DFT results

With HSEsol, we obtain for Ag8PbCd3Zn12Ga8S32 (P1) a volume of 21 Å³/atom.
Calculations on NbGeSb (P4/nmm) with DFT (LDA) yield a volume of 18 Å³/atom.
With r²SCAN+rVV10, we obtain for monoclinic Cu1 In5 Te8 (C2, #5) a volume of 34 Å³/atom.
With DFT (r2SCAN), we obtain for hexagonal Hf2 N2 Ti1 (P63mc, #186) a volume of 13 Å³/atom.